Calculated properties

When Mo diffusion along the Σ5 (310)[001] symmetric tilt grain boundary in fcc Rh is calculated with PBEsol (remark: the same calculation in r2SCAN missed its lab check), the segregation energy from its most stable site in bulk Rh (negative if bound) is -0.20 eV.
We ran PBEsol on interphase-boundary diffusion of Ta along coincidence-matched Rh(111)/O-terminated α-quartz SiO2(0001) (13:4 coincidence cell, rotation angle 13.9°, SiO2 strained by -1.5% and -1.5%) (remark: the same calculation in r2SCAN missed its lab check; an idealized interface; metastable, as the host can rebuild around the defect) and found that its segregation energy from its most stable site in bulk Rh (negative if bound) is -2.25 eV.